Simulation summary

formula, space group, system, method, remark, result, experimental value
CaNbO3, Pnma, "(100) surface, 8.5 Å film", HSE, -, "near-Fermi-level density of states (DOS, window half-width ≈ 0.2 eV) 0.258 states/eV per atom", -
perovskite YTiO3, #62, "Mg_{Y} defect, 1/8 substitution", HSE, -, calculated largest energy gap near the Fermi level 2.859 eV; calculated electronic gap between occupied and empty levels 0.418 eV; total magnetic moment per cell 7 μB; maximum spin magnetic moment on a single atom 0.723 μB, "undoped YTiO3 (perovskite, Pnma): band gap 1.0 eV (Mott insulator)"
Sr2As5P, #8, -, MACE-MPA-0 (machine-learned potential), -, atomic volume 25 A^3/atom, -
SrCu2O2, I41/amd, "P substituting for O, 1 in 20", HSE, -, a 5.520 Å; c lattice constant 9.925 Å; average distance from the dopant site to its 2 nearest neighbors 2.158 Å; relative change in volume per atom 2.162 %, -
GeP, -, "Si substituting for P in a sheet, 1 in 18", HSE, doubtful, E_vac − E_CBM 4.8 eV, -
Ba2Zn7Al, #115, "Au_{Zn} defect (site 4 of 5), 7.14% Au substitution", v2-sregTM, -, "near-Fermi-level density of states (DOS, window half-width ≈ 0.4 eV) 0.601 states/eV per atom", -
InGa3Al2N6, #25, "C_{N} defect (site 2 of 4), 1/12 substitution", MACE-MPA-0 (machine-learned potential), -, substitutional energy 2.7 eV, -
YPt2Cu2, #139, "neutral Cu_{i} defect, supercell size: 25 atoms, reference: pure elements", vdW-DF-C09, doubtful: it includes the strain energy of another functional's geometry, defect formation energy 0.4 eV, -